DFT results

| crystal | space group | method | remark | net magnetic moment [μB/atom] |
|---|---|---|---|---|
| CoCaSi | P4/nmm, #129 | DFT (r2SCAN) | - | 0.00 |
| CdSi₁₂O₂₄ | Cm, #8 | DFT (r2SCAN) | - | 0.00 |
| Na5WSbSe8 | C2 | r²SCAN+rVV10 | - | 0.00 |
| Pt₂NiMo₃ | Pmma, #51 | DFT (r2SCAN) | the magnetic order is undecided | 0.04 |